DFT results

mBEEF gives the (100) surface plane of ordered Hg$_{0.5}$Zn$_{0.5}$Te (Pmn2$_{1}$, No. 31) (4.4 Å slab) (remark: doubtful: it includes the strain energy of another functional's geometry) a surface energy of 0.13 J/m2.